Calculated properties

Compound & Symmetry & Case & Theory & Remark & Result \\
\hline
HfZrO4 & Pc & vacancy of Hf, net spin 0 μB at charge -2 and 1 μB at charge -3, in a metastable form at charge -3 & HISS & a lower electronic state was found; one charge is never the lowest (negative U); such values missed their lab check & ΔE$_{rel}$ at q = -2, initial geometry q = -3 3.64 eV \\
C & Fd-3m & N on C's site next to a vacancy of C, net spin 2 μB at charge -1 and 1 μB at charge -2 & r2SCAN & such values missed their lab check & ΔE$_{rel}$ at q = -1, initial geometry q = -2 0.10 eV; HR factor, q = -1, starting at the q = -2 geometry 1.2; 1D effective phonon energy ħΩ, charge -1, -1/-2 CCD 80 meV; 1D effective phonon energy ħΩ, charge -2, -1/-2 CCD 83 meV; photoluminescence linewidth at 0 K for recombination of a valence-band hole with the defect in charge state -2 0.20 eV \\
monoclinic HfO$_2$ & - & defect pair of hafnium-site lanthanum and a copper interstitial, total spin moment of 0 μB in the 0 charge state and 1 μB in the -1 charge state, with a metastable structure in the 0 charge state & HISS & one charge is never the lowest (negative U); from an extrapolated curve; such values missed their lab check & ΔE$_{rel}$ at q = -1, initial geometry q = 0 1.14 eV; HR factor, q = -1, starting at the q = 0 geometry 32 \\
monoclinic ZrO2 & P21/c & Ga on Zr's site, net spin 3 μB at charge +2 and 2 μB at charge +1 & HISS & the same atoms are lower as another defect; such values missed their lab check & ΔE$_{rel}$ at q = +2, initial geometry q = +1 1.29 eV; HR factor, q = +2, starting at the q = +1 geometry 32; 1D effective phonon energy ħΩ, charge +2, +2/+1 CCD 36 meV; ΔE$_{rel}$ at q = +1, initial geometry q = +2 1.39 eV; HR factor, q = +1, starting at the q = +2 geometry 32; 1D effective phonon energy ħΩ, charge +1, +2/+1 CCD 38 meV \\
Ge & - & defect pair of substitutional sulfur and a fluorine interstitial, total magnetic moment 1 μB for q = 0 and 0 μB for q = -1 & HSE06 & one charge is never the lowest (negative U); it has rearranged away from the named sites; from an extrapolated curve; such values missed their lab check & ΔE$_{rel}$ at q = -1, initial geometry q = 0 0.44 eV \\
bixbyite In$_2$O$_3$ & - & oxygen-site selenium, total spin moment of 1 μB in the +3 charge state and 0 μB in the +2 charge state, with a metastable structure in the +3 charge state & r2SCAN & it has rearranged away from the named sites; one charge is never the lowest (negative U); one charge would lose its carrier to a band; from an extrapolated curve; such values missed their lab check & ΔE$_{rel}$ at q = +3, initial geometry q = +2 0.49 eV; HR factor, q = +3, starting at the q = +2 geometry 18 \\
tellurantimony (Sb$_2$Te$_3$) & - & titanium interstitial & HSE06 & an unsure finite-size correction; a lower state may be missing; a charge may not be stable; unreliable, as a larger cell changes the relaxation energy greatly; this method missed its lab check on levels & structural relaxation energy after a defect of charge +3 captures an electron 0.05 eV \\
β-Ga$_2$O$_3$ & C2/m & defect pair of oxygen-site sulfur and a gallium monovacancy, Ga site: 4-fold O coordination, mean distance 1.84 Å, O site: 3-fold Ga coordination, mean distance 1.87 Å, net moment 1 μB (q = 0) and 0 μB (q = -1) & r2SCAN & the same atoms are lower as another defect; such values missed their lab check & ΔE$_{rel}$ at q = 0, initial geometry q = -1 1.03 eV; HR factor, q = 0, starting at the q = -1 geometry 32; 1D effective phonon energy ħΩ, charge 0, 0/-1 CCD 26 meV; ΔE$_{rel}$ at q = -1, initial geometry q = 0 1.19 eV; HR factor, q = -1, starting at the q = 0 geometry 34; 1D effective phonon energy ħΩ, charge -1, 0/-1 CCD 30 meV \\
4H-CSi & - & defect pair of silicon-site magnesium and a native carbon interstitial, cubic-like Si lattice site (k), N↑ − N↓ = 0 at charge +2 and 1 at charge +1 (moments in μB), local-minimum but not lowest-energy structure at charge +2 & HSE06 & it has rearranged away from the named sites; the same atoms are lower as another defect; such values missed their lab check & ΔE$_{rel}$ at q = +2, initial geometry q = +1 0.53 eV; HR factor, q = +2, starting at the q = +1 geometry 8.1; 1D effective phonon energy ħΩ, charge +2, +2/+1 CCD 60 meV; ΔE$_{rel}$ at q = +1, initial geometry q = +2 0.52 eV; HR factor, q = +1, starting at the q = +2 geometry 8.2; 1D effective phonon energy ħΩ, charge +1, +2/+1 CCD 58 meV \\
α-quartz O$_2$Si & P3$_2$21 & defect pair of silicon-site gallium and silicon-site zirconium, total spin moment of 2 μB in the +1 charge state and 1 μB in the 0 charge state, with a metastable structure in the 0 charge state & HISS & it has rearranged away from the named sites; the same atoms are lower as another defect; such values missed their lab check & ΔE$_{rel}$ at q = 0, initial geometry q = +1 2.70 eV \\
Si & - & defect pair of substitutional aluminum and a native silicon interstitial, total magnetic moment 1 μB for q = +2 and 0 μB for q = +1 & r2SCAN & it has rearranged away from the named sites; one charge would lose its carrier to a band; such values missed their lab check & ΔE$_{rel}$ at q = +2, initial geometry q = +1 0.01 eV; HR factor, q = +2, starting at the q = +1 geometry 0.29; 1D effective phonon energy ħΩ, charge +2, +2/+1 CCD 33 meV; ΔE$_{rel}$ at q = +1, initial geometry q = +2 0.01 eV; HR factor, q = +1, starting at the q = +2 geometry 0.28; 1D effective phonon energy ħΩ, charge +1, +2/+1 CCD 33 meV \\
CdTe & - & hydrogen interstitial, total magnetic moment 1 μB for q = 0 and 0 μB for q = -1 & HISS & one charge is never the lowest (negative U); such values missed their lab check & ΔE$_{rel}$ at q = 0, initial geometry q = -1 0.90 eV \\
sinoite (N$_2$OSi$_2$) & - & silicon-site manganese, total magnetic moment 4 μB for q = -1 and 5 μB for q = -2 & r2SCAN & such values missed their lab check & ΔE$_{rel}$ at q = -1, initial geometry q = -2 0.97 eV; HR factor, q = -1, starting at the q = -2 geometry 21; 1D effective phonon energy ħΩ, charge -1, -1/-2 CCD 39 meV; ΔE$_{rel}$ at q = -2, initial geometry q = -1 0.96 eV; HR factor, q = -2, starting at the q = -1 geometry 21; 1D effective phonon energy ħΩ, charge -2, -1/-2 CCD 37 meV \\
AsGa & - & gallium-on-arsenic antisite, total magnetic moment 0 μB for q = 0 and 1 μB for q = -1 & r2SCAN & the spin is unsure; such values missed their lab check & ΔE$_{rel}$ at q = 0, initial geometry q = -1 0.08 eV; HR factor, q = 0, starting at the q = -1 geometry 5.4; 1D effective phonon energy ħΩ, charge 0, 0/-1 CCD 13 meV; ΔE$_{rel}$ at q = -1, initial geometry q = 0 0.11 eV; HR factor, q = -1, starting at the q = 0 geometry 6.6; 1D effective phonon energy ħΩ, charge -1, 0/-1 CCD 16 meV \\
2H-MoS$_2$ & - & molybdenum-site rhenium, total magnetic moment 0 μB for q = +1 and 1 μB for q = 0 & r2SCAN & such values missed their lab check & ΔE$_{rel}$ at q = +1, initial geometry q = 0 0.20 eV; HR factor, q = +1, starting at the q = 0 geometry 10; 1D effective phonon energy ħΩ, charge +1, +1/0 CCD 20 meV; 1D effective phonon energy ħΩ, charge 0, +1/0 CCD 17 meV; photoluminescence linewidth at 0 K for recombination of a valence-band hole with the defect in charge state 0 0.16 eV \\
beta-N$_4$Si$_3$ & - & defect pair of nitrogen-site oxygen and a hydrogen interstitial, N sublattice position coordinated by 3 Si atoms, mean separation 1.73 Å, total spin magnetization 0 μB (charge state +2), 1 μB (charge state +1) & HISS & one charge is never the lowest (negative U); the pair isn't bound at some charges; such values missed their lab check & ΔE$_{rel}$ at q = +2, initial geometry q = +1 2.19 eV; HR factor, q = +2, starting at the q = +1 geometry 37; 1D effective phonon energy ħΩ, charge +2, +2/+1 CCD 56 meV; 1D effective phonon energy ħΩ, charge +1, +2/+1 CCD 43 meV; photoluminescence linewidth at 0 K for recombination of a valence-band hole with the defect in charge state +1 0.64 eV \\
BN & F$\bar{4}$3m & boron-on-nitrogen antisite, total magnetic moment 2 μB for q = 0 and 1 μB for q = -1 & r2SCAN & the spin is unsure; such values missed their lab check & ΔE$_{rel}$ at q = 0, initial geometry q = -1 0.69 eV; HR factor, q = 0, starting at the q = -1 geometry 6.2; 1D effective phonon energy ħΩ, charge 0, 0/-1 CCD 104 meV; ΔE$_{rel}$ at q = -1, initial geometry q = 0 0.76 eV; HR factor, q = -1, starting at the q = 0 geometry 6.2; 1D effective phonon energy ħΩ, charge -1, 0/-1 CCD 116 meV \\
antiferrodistortive O$_3$SrTi & - & titanium-site molybdenum, total magnetic moment 0 μB for q = +2 and 1 μB for q = +1 & r2SCAN & depends on the cell's size; may include a distortion of the host itself; such values missed their lab check & ΔE$_{rel}$ at q = +2, initial geometry q = +1 0.79 eV; HR factor, q = +2, starting at the q = +1 geometry 15; 1D effective phonon energy ħΩ, charge +2, +2/+1 CCD 42 meV; 1D effective phonon energy ħΩ, charge +1, +2/+1 CCD 40 meV; photoluminescence linewidth at 0 K for recombination of a valence-band hole with the defect in charge state +1 0.53 eV \\
anatase O$_2$Ti & I4$_1$/amd & titanium monovacancy, total spin moment of 0 μB in the -2 charge state and 1 μB in the -3 charge state, with a metastable structure in the -2 charge state & DD-r2SCAN & one charge is never the lowest (negative U); a lower electronic state was found; from an extrapolated curve; such values missed their lab check & ΔE$_{rel}$ at q = -3, initial geometry q = -2 4.42 eV \\
AlN & - & defect pair of aluminum-site zinc and a nitrogen monovacancy, total magnetic moment 1 μB for q = -1 and 0 μB for q = -2 & HSE06 & such values missed their lab check & ΔE$_{rel}$ at q = -1, initial geometry q = -2 0.79 eV; HR factor, q = -1, starting at the q = -2 geometry 16; 1D effective phonon energy ħΩ, charge -1, -1/-2 CCD 41 meV; ΔE$_{rel}$ at q = -2, initial geometry q = -1 0.75 eV; HR factor, q = -2, starting at the q = -1 geometry 15; 1D effective phonon energy ħΩ, charge -2, -1/-2 CCD 42 meV \\
zinc-blende GaP & F-43m & Zr on Ga's site, net spin 0 μB at charge +1 and 1 μB at charge 0 & HISS & such values missed their lab check & ΔE$_{rel}$ at q = +1, initial geometry q = 0 0.12 eV; HR factor, q = +1, starting at the q = 0 geometry 4.4; 1D effective phonon energy ħΩ, charge +1, +1/0 CCD 25 meV; ΔE$_{rel}$ at q = 0, initial geometry q = +1 0.12 eV; HR factor, q = 0, starting at the q = +1 geometry 4.3; 1D effective phonon energy ħΩ, charge 0, +1/0 CCD 25 meV \\
hexagonal La$_2$O$_3$ & - & lanthanum-site silicon, total spin moment of 1 μB in the 0 charge state and 0 μB in the -1 charge state, with a metastable structure in the -1 charge state & DD-r2SCAN & one charge is never the lowest (negative U); depends on the cell's size; such values missed their lab check & ΔE$_{rel}$ at q = 0, initial geometry q = -1 0.76 eV; HR factor, q = 0, starting at the q = -1 geometry 23; 1D effective phonon energy ħΩ, charge 0, 0/-1 CCD 25 meV; ΔE$_{rel}$ at q = -1, initial geometry q = 0 0.66 eV; HR factor, q = -1, starting at the q = 0 geometry 19; 1D effective phonon energy ħΩ, charge -1, 0/-1 CCD 25 meV \\
GaN & - & defect pair of gallium-site calcium and gallium-site cadmium, total magnetic moment 1 μB for q = +1 and 0 μB for q = 0 & HSE06 & the spin is unsure; may be a broken-symmetry spin state; from an extrapolated curve; such values missed their lab check & ΔE$_{rel}$ at q = +1, initial geometry q = 0 0.28 eV; HR factor, q = +1, starting at the q = 0 geometry 6.2 \\
MgO & - & magnesium-site rhenium, total magnetic moment 2 μB for q = +1 and 1 μB for q = 0 & HSE06 & such values missed their lab check & ΔE$_{rel}$ at q = +1, initial geometry q = 0 1.20 eV; HR factor, q = +1, starting at the q = 0 geometry 15; 1D effective phonon energy ħΩ, charge +1, +1/0 CCD 77 meV; ΔE$_{rel}$ at q = 0, initial geometry q = +1 1.21 eV; HR factor, q = 0, starting at the q = +1 geometry 15; 1D effective phonon energy ħΩ, charge 0, +1/0 CCD 75 meV \\
cubic Y2O3 & Ia-3 & Cl on O's site, net spin 1 μB at charge 0 and 2 μB at charge -1 & DD-r2SCAN & from an extrapolated curve; such values missed their lab check & ΔE$_{rel}$ at q = -1, initial geometry q = 0 1.31 eV; HR factor, q = -1, starting at the q = 0 geometry 34 \\
alpha-Al$_2$O$_3$ & R$\bar{3}$c & oxygen divacancy, total magnetic moment 1 μB for q = -1 and 0 μB for q = -2 & HISS & such values missed their lab check & ΔE$_{rel}$ at q = -1, initial geometry q = -2 1.21 eV; HR factor, q = -1, starting at the q = -2 geometry 23; 1D effective phonon energy ħΩ, charge -1, -1/-2 CCD 42 meV; ΔE$_{rel}$ at q = -2, initial geometry q = -1 1.22 eV; HR factor, q = -2, starting at the q = -1 geometry 22; 1D effective phonon energy ħΩ, charge -2, -1/-2 CCD 44 meV \\
OZn & - & defect pair of zinc-site silver and a zinc monovacancy, total magnetic moment 2 μB for q = +1 and 1 μB for q = 0 & DD-r2SCAN & the spin is unsure; such values missed their lab check & ΔE$_{rel}$ at q = +1, initial geometry q = 0 0.74 eV; HR factor, q = +1, starting at the q = 0 geometry 28; 1D effective phonon energy ħΩ, charge +1, +1/0 CCD 22 meV; ΔE$_{rel}$ at q = 0, initial geometry q = +1 0.65 eV; HR factor, q = 0, starting at the q = +1 geometry 20; 1D effective phonon energy ħΩ, charge 0, +1/0 CCD 26 meV \\